* molybdenum monophosphide (P-6m2, No. 187), vacancy-mediated Rh diffusion, substitutional on the Mo site, paired with V_Mo: PBEsol on r2SCAN geometries (remark: not checked against measurements) solute–vacancy binding energy (positive = attractive) 0.24 eV
* In-Ga-O in the amorphous phase (In:Ga at. ratio 1:2), Ga atom (neighbours O at 1.75, 1.79 and 1.82 Å; nearest metal Ga at 2.84 Å; 2.15 Å from the defect) at an O vacancy (charge +2; the missing O was bonded to 2 Ga; nearest metals Ga at 2.2 Å, Ga at 2.7 Å, Ga at 2.9 Å, In at 3.4 Å and In at 3.5 Å): HSE06 on r2SCAN geometries (remark: such values missed their lab check; a learned potential made the glass) C_Q (e²qQ/h) of ⁷¹Ga 64.3 MHz, EFG tensor asymmetry 0.49
* amorphous Al2O3 (bare surface), one impact of a neutral 25 eV Ar atom, θin = 0°, aimed 0.1 Å from the topmost atom, here O, along a line 0.10 Å from O in the top level and 1.49 Å from Al 0.5 Å below the top level, surface at 0 K, depth below the host's top atom, negative if above: r2SCAN molecular dynamics (remark: the total energy wasn't well conserved; one trajectory, not a mean; a learned potential made the glass) potential energy change at 62.6 fs 11.41 eV, potential energy change at 103.8 fs 13.98 eV, potential energy change at 146.3 fs 11.97 eV, potential energy change at 186.8 fs 11.75 eV, potential energy change at 261.4 fs 9.37 eV, potential energy change at 297.4 fs 8.83 eV
* hydroxylated monoclinic HfO2(-111) surface (2.3 terminal OH/nm², 2.3 bridging OH/nm²), C atom (bonded to 4 C) of intact adsorbed dicobalt hexacarbonyl tert-butylacetylene, 0.76 nm⁻² coverage: r2SCAN ΔSCF on r2SCAN+rVV10 geometries (remark: its lab check passed, but had no case like this; less sure, as electrons probably drifted into a level that the hole pulls down) C 1s core-level binding energy (CLBE, from the surface's pre-adsorption vacuum level, aligned to one measured peak) 291.12 eV
* a free-standing (111) film of 6 cation layers cut from monoclinic (P21/c) HfO2, bare, doped with 1 Si for Hf per 49 Å² cell, dopants in the outermost cation layer: PBEsol on r2SCAN+rVV10 geometries (remark: the same calculation in r2SCAN+rVV10 missed its lab check) segregation energy, E(Si at this site) − E(Si at slab center) -1.553 eV per Si
* β-Si3N4(0001) with 6.0 F and 6.0 NH per nm², Ta atom (bonded to 5 Cl, and to F of the surface) of intact adsorbed TaCl5, 0.67 nm⁻² coverage: HSE06 ΔSCF on r2SCAN+rVV10 geometries (remark: its lab check passed, but had no case like this; its calibration, in a metal, may not carry over; less sure, as electrons probably drifted into a level that the hole pulls down; less sure for a transition metal in a compound) Ta 4f7/2 core-level binding energy (CLBE, from the surface's pre-adsorption vacuum level, aligned to one measured peak) 32.81 eV
* surface-bound NO on the (100) facet of rhodium, lateral cell area: 1.16 nm²: r2SCAN+rVV10//rev-vdW-DF2 (remark: at best metastable in rev-vdW-DF2; a forced packing, past saturation) adsorption energy per adsorbate averaged over the adlayer, 15.5 per square nanometre, negative if bound -1.91 eV
* gas-phase dissociation SnCl3(dmae)⁺ (rearranged) → SnCl3 + dmae⁺ (rearranged), dmae: 2-dimethylaminoethoxo: ωB97M-V//ωB97X-D3(BJ) (remark: not checked against measurements) dissociation energy at 0 K 0.15 eV
* the reaction SiClI3* → SiClI2* + I* on Si-terminated Mo5Si3(110): harmonic transition-state theory on r2SCAN+rVV10//rev-vdW-DF2 (remark: the same calculation in rev-vdW-DF2 missed its lab check on barriers) 200 °C forward rate constant, log10(k/s⁻¹) -1.2, 300 °C forward rate constant, log10(k/s⁻¹) 1.3, 400 °C forward rate constant, log10(k/s⁻¹) 3.0, base-10 logarithm of the per-site reverse rate constant in s⁻¹ at 300 °C and unit coverages -3.1, base-10 logarithm of the reactive sticking coefficient at 300 °C 0.0
* initially bare Si0.5Ge0.5(100), with buckled dimers (p(2×2)), after adsorbing 19.6 O per nm², 1.23 nm² cell: r2SCAN+rVV10 (remark: a rebuilt layer, which a real surface needn't reach; one random arrangement of the alloy) initial mean Bader charge on lifted surface Ge with 2 bonds to added O 0.00 e, average Bader atomic charge after the modification, for lifted surface Ge bonded to 2 of the added O 1.27 e
* anatase-phase TiO2 with antimony substituting for 4 of the titanium atoms and 1 titanium vacancy in 16 formula units, energetically preferred among sampled configurations, mechanically free, P1 structure, axes a ≤ b of the anatase parent cell: r2SCAN+rVV10 (remark: not checked against measurements; includes local shifts around the defects) average polar displacement of Ti along a 0.009 angstrom, average polar shift of Ti in the b direction 0.007 angstrom, site-averaged Ti polar displacement δc 0.000 angstrom, ionic polarization calculated from formal charges 1.4 μC/cm2
* clean Mo(110), band of the antisymmetric deformation of CH3 bonded to Al and Mo (mixed with the antisymmetric deformation of CH3 bonded to Al; the higher in wavenumber of 2 such; one mode per cell) at the reacting site after the step AlMe3 → AlMe2* + Me*, A_cell = 1.1 nm²: rev-vdW-DF2 (remark: such values missed their lab check in r2SCAN+rVV10; the product may have lower forms) harmonic wavenumber 1381 cm⁻¹
* titanium disilicide (Cmcm, No. 63), C49-type, axis setting a < c < b: r2SCAN Bader charge of Ti on the site beside 10 Si 1.20 e, QB of Si (2 Si + 6 Ti neighbours) -0.75 e, QB of Si (4 Si + 4 Ti neighbours) -0.46 e
* hydrolysis of the Mo–O bond in the MoO3 cluster model MoO2(OH)-OMoO2OH by H2O in aqueous solution, pure-water hydrolysis, 2 explicit water molecules added: LC-ωPBE-D3(BJ)/SMD//B3LYP-D4 (remark: this method missed its lab check; the change with temperature is unreliable; the metal has fewer neighbors than in many solids, so may react far more easily than its film; the metal may hold too few waters; ωB97M-V's barriers on metals are below measured ones; forms with a further bridge, which can be much lower, were left out) log10(k_Eyring/s⁻¹) per bond at 80 °C in pure water 5.6, log10(k_Eyring/s⁻¹) per bond at 160 °C in pure water 5.2
* a single Ti adatom at a B step (with a triangular microfacet) of Co(0001): transition-state theory on r2SCAN+rVV10 with RPBE's prefactor (remark: this method missed its lab check on barriers; the search for paths was incomplete; only a scale, as the barrier is under 3 kT) rate constant k(250 °C) per path for terrace hops 2e+11 s⁻¹, rate constant k(400 °C) per path for terrace hops 3.7e+11 s⁻¹
* gas-phase ligand exchange between WH(O)2Cl and AlH3 to form WH2(O)2 and AlH2Cl: transition-state theory with Eckart tunneling on CCSD(T)//ωB97X-D3(BJ) (remark: not checked against measurements; in ωB97M-V at 300 °C it's limited by collisions, so only an upper bound; overstated, as the saddle lies below the reactants; the pair may be trapped as a complex; its basis overbinds saddles with such heavy atoms, so the barrier is probably too low) log₁₀ of the second-order rate constant (cm³ molecule⁻¹ s⁻¹) in the infinite-pressure limit at 100 °C -9.4, log₁₀ of the second-order rate constant (cm³ molecule⁻¹ s⁻¹) in the infinite-pressure limit at 200 °C -9.3, log₁₀ of the second-order rate constant (cm³ molecule⁻¹ s⁻¹) in the infinite-pressure limit at 300 °C -9.3, log₁₀ of the second-order rate constant (cm³ molecule⁻¹ s⁻¹) in the infinite-pressure limit at 400 °C -9.3
* bare (-111)-oriented monoclinic ZrO2 surface, ordered monolayer of the thiol C7H8S (R-SH → RS* + H*, R = benzyl, H* on a surface anion), 2.25 molecules/nm², 1 per cell: rev-vdW-DF2 (remark: not checked against measurements) reaction energy per molecule relative to the uncoated surface and gas-phase molecules (negative = favorable) -1.89 eV, grafting energy per unit area from the vapour onto the ungrafted surface (negative = favourable) -4.3 eV/nm²
* additional germanium atom in the amorphous Zr2Al2O7 matrix, for q = +3, averaged over cells with only the lowest-energy site of each counted: r2SCAN (remark: this method missed its lab check; a learned potential made the glass) dNN of Ge 1.85 angstrom
* gaseous LaH(OiPr)2, name: hydridodiisopropoxolanthanum: binary-encounter-Bethe (BEB) theory on Hartree-Fock orbitals with an ωB97M-V threshold (remark: not checked against measurements) 10 eV total electron ionisation (EI) cross-section 0.570 Å², 12 eV total electron ionisation (EI) cross-section 1.47 Å², 15 eV total electron ionisation (EI) cross-section 3.69 Å², 20 eV total electron ionisation (EI) cross-section 8.88 Å², 30 eV total electron ionisation (EI) cross-section 16.4 Å², 50 eV total electron ionisation (EI) cross-section 23.1 Å²
* protolytic elimination of C2H6 from GaH2(C2H5) + H2 to form GaH3 in the gas phase: transition-state theory with Eckart tunneling on CCSD(T)//ωB97X-D3(BJ) (remark: the same calculation in ωB97M-V missed its lab check on rates; its basis overbinds saddles with such heavy atoms, so the barrier is probably too low) log₁₀ of the second-order rate constant (cm³ molecule⁻¹ s⁻¹) in the infinite-pressure limit at 100 °C -29.5, log₁₀ of the second-order rate constant (cm³ molecule⁻¹ s⁻¹) in the infinite-pressure limit at 200 °C -26.0, log₁₀ of the second-order rate constant (cm³ molecule⁻¹ s⁻¹) in the infinite-pressure limit at 300 °C -23.6, log₁₀ of the second-order rate constant (cm³ molecule⁻¹ s⁻¹) in the infinite-pressure limit at 400 °C -21.9
* bare (111) slab of bixbyite-phase In2O3, surface O atom (bonded to H and 3 In; 0.1 Å above the adsorbate-free surface's top heavy atom) beside reacted HCl (split into Cl (on In) and H (on O)), 0.56 nm⁻² coverage: PBEsol ΔSCF on r2SCAN+rVV10 geometries (remark: its lab check passed, but had no case like this; other products may be lower) O 1s core-level binding energy (CLBE, from the surface's pre-adsorption vacuum level, aligned to one measured peak) 537.08 eV, O 1s binding energy shift relative to the substrate peak 1.98 eV
* amorphous mixed oxide of indium, gallium and zinc in the atomic proportions 3:2:1, In atom (bonded to 6 O at 2.09 to 2.28 Å), quenched structure 3, no defects: r2SCAN (remark: such values missed their lab check, which had only other elements; a learned potential made the glass; the sign means little, as η is near 1) ¹¹⁵In NQCC (C_Q) 97 MHz, EFG tensor asymmetry 0.94
* O vacancy with 2 H atoms added near the interface between Si4O5N2 and Si(001), at a depth of 1.5 Å in amorphous Si4O5N2 from interface 1: r2SCAN (remark: one site in one model; not checked against measurements) reaction energy ΔE for passivation with a reservoir of H2 molecules (Fermi level in the middle of the silicon band gap, negative when exothermic) -0.16 eV
* Ti on the Si site at the coincidence interface between tetragonal WSi2(110) and Ta-terminated TaN(0001) in the WC structure, Γ = 1/0.71 atoms/nm², 4:9 interface supercell, twisted by 0.2°, TaN lattice strained 3.1% and 2.3%: r2SCAN (remark: this method missed its lab check; an idealized interface, with no sites tried inside the TaN; the host has moments that may be an artifact; the conductor would break within itself first) Rice-Wang strengthening energy per solute atom (positive = strengthening, negative = embrittling), solute remaining on the TaN surface 1.13 eV, change in work of separation per unit area, solute on the TaN fracture surface 0.26 J/m^2
* amorphous In-Ga-Zn oxide (In:Ga:Zn = 2:1:3), O atom (neighbours Ga at 1.95 Å (which has 5 O), Zn at 2.11 Å (3 O), In at 2.34 Å (5 O), In at 2.36 Å (6 O), In at 2.46 Å (5 O); 2.1 Å from the defect) at an O vacancy (charge 0; the missing O was bonded to 2 In and 1 Zn; nearest metals Zn at 1.3 Å, In at 2.1 Å, In at 2.2 Å, Ga at 2.9 Å and Ga at 3.0 Å), 1 eV broadening, energy scale calibrated to ZnO's measured peak: LAK with a full core hole on r2SCAN geometries (remark: such values missed their lab check; a learned potential made the glass) leading-edge position of the O K-edge XAS at σ_abs = 0.25 Mb 531.48 eV, E_centroid (O K-edge XAS, 528–548 eV) 538.54 eV, position of the 1st of 3 absorption peaks at the O K edge 532.9 eV, energy of the 2nd of 3 peaks in the O K-edge XANES 538.1 eV, photon energy at the 3rd of 3 O K-edge absorption maxima 546.0 eV
* rhombohedral dibismuth tritelluride, interstitial P atom: HSE06 P–Te nearest-neighbour bond length for charge +3 2.51 angstrom, P–Te nearest-neighbour bond length for charge -1 2.41 angstrom
* diamond (carbon), substitutional N atom paired with a lattice vacancy, charge 0, spin 1/2, about Cs symmetry, nucleus: C with 4 C at 1.54 to 1.56 Å, 2.43 Å from the atom with the most spin, mean of 2 alike: DD-PBE0 on HSE06 geometries (remark: may be spin-contaminated) isotropic ¹³C hyperfine coupling constant 30.5 MHz, b(¹³C) (where A∥ = a + 2b) 4.63 MHz, net spin within the atom's Voronoi cell 0.035 electrons
* elemental silicon (Fd-3m, No. 227), substitutional Cd on the Si site at the 90° Shockley partial dislocation, Burgers vector 1/6⟨112⟩, line along ⟨110⟩, glide plane (111), core structure: glide set, with the double-period reconstruction, one defect per 15.4 Å of line: HSE06 on r2SCAN geometries (remark: the same calculation in r2SCAN missed its lab check) defect–dislocation interaction energy at EF = Eg/2 above the VBM, attraction counted as positive, charge 0 at the core and -1 in bulk 1.11 eV, defect–dislocation binding energy for q = 0, positive for attraction 1.21 eV, defect–dislocation binding energy for q = -1, positive for attraction 0.98 eV, defect–dislocation binding energy for q = -2, positive for attraction 0.98 eV
* H interstitial in the interfacial region of Al2O3 on In-terminated (001) InAs, 2.1 Å into the InAs from interface 2, the lower cation-terminated (001) face of InAs against Al2O3, bonded to 1 As at charge +1, bonded to 1 In at charge -1: TASK (remark: one site in one model; a metastable level in HSE06; includes a wider rearrangement of the stack; not converged with the cell's size; a charge may be bound only by the small cell; the same calculation in HSE06 missed its lab check) Et − Ev (0/-1), InAs 0.23 eV
* Ga-Zn-O in the amorphous phase (Ga:Zn at. ratio 1:1), O atom (bonded to 3 Ga; 2.68 Å from the defect) at interstitial H (charge +1; as a hydroxyl; nearest metals Ga at 2.4 Å, Zn at 2.4 Å, Ga at 2.7 Å, Ga at 2.7 Å and Zn at 2.9 Å): LAK on r2SCAN geometries (remark: such values missed their lab check; a learned potential made the glass; includes a lasting rearrangement of the glass) ¹⁷O quadrupolar coupling constant C_Q 3.81 MHz
* reaction Ir(Cp)* → Ir* + (Cp)* on Ir(100): harmonic transition-state theory on rev-vdW-DF2 (remark: this method missed its lab check on barriers; DFT didn't follow the whole path) 200 °C forward rate constant, log10(k/s⁻¹) -3.2, 300 °C forward rate constant, log10(k/s⁻¹) -0.8, 400 °C forward rate constant, log10(k/s⁻¹) 1.0, base-10 logarithm of the per-site reverse rate constant in s⁻¹ at 300 °C and unit coverages -1.7
* B_Ga–Sc_Ga defect pair at the (21-30) 180° domain wall in wurtzite GaN, array of kinks spaced 2.5 cells apart on an IDB*, wall moves as the kinks move, defect of charge 0 with its members at (0.333, 0.667, 0) and (-0.667, -0.333, 0) of the non-polar parent cell, wall area 87 Å²/defect: LDA on r2SCAN+rVV10 geometries (remark: not checked against measurements) overall DW propagation barrier across the defect site (easier direction) 1.484 eV, overall activation energy for the domain wall to cross the defect, harder direction 1.484 eV, domain-wall motion barrier without the defect, for the same wall area 1.146 eV